We ran HSE06 on Cu₂AgSbSe₄ [I4̄2m, no. 121] and found that its formation energy per atom is -0.26 eV/atom.
When Au₃Na₂KAsP [P1, no. 1] is calculated with PBEsol, the formation energy per atom is -0.41 eV/atom.
We ran SCAN on GaHgInF₆ [P312, no. 149] (remark: doubtful: it includes the strain energy of another functional's geometry) and found that its formation energy per atom is -2.16 eV/atom.
We ran PET-OMat-S (machine-learned potential) on In₆Au₂Pd [C2/c, no. 15] and found that its formation energy per atom is -0.32 eV/atom.
We ran PET-OMat-S (machine-learned potential) on In₄Ga₄P₅As₃ [Pmm2, no. 25] and found that its formation energy per atom is -0.28 eV/atom.
When stannite SnCu₂BeS₄ is calculated with SevenNet-0 (machine-learned potential), the formation energy per atom is -0.53 eV/atom.
When Ru2CoPt4Ag [P4/mmm] is calculated with optB88-vdW (remark: doubtful: it includes the strain energy of another functional's geometry), the formation energy per atom is 0.15 eV/atom.
When Ti₄Se₅S₃ [Pm, no. 6] is calculated with rVV10, the formation energy per atom is -1.21 eV/atom.
We ran LDA on Y4SeS2 [R-3m] (remark: doubtful: it includes the strain energy of another functional's geometry) and found that its formation energy per atom is -1.82 eV/atom.
We ran HSE06 on WNb₆Si [Pm3̄, no. 200] and found that its formation energy per atom is -0.24 eV/atom.
When Sn₃In₅AuAg₃ [Cm, no. 8] is calculated with SevenNet-0 (machine-learned potential), the formation energy per atom is -0.09 eV/atom.
We ran PBE+U on Ni₃KF₁₀ [I4̄2m, no. 121] and found that its formation energy per atom is -1.84 eV/atom.
We ran PET-OMat-S (machine-learned potential) on PdRh₆Mg [C2/m, no. 12] and found that its formation energy per atom is -0.08 eV/atom.
When W₃Fe [Fm3̄m, no. 225] is calculated with r2SCAN, the formation energy per atom is 0.20 eV/atom.
We ran rev-vdW-DF2 on Cd₂PdY₃ [P3̄m1, no. 164] (remark: doubtful: it includes the strain energy of another functional's geometry) and found that its formation energy per atom is -0.53 eV/atom.
When Zr₄P [Pm3̄m, no. 221] is calculated with MS2 (remark: doubtful: it includes the strain energy of another functional's geometry), the formation energy per atom is -0.33 eV/atom.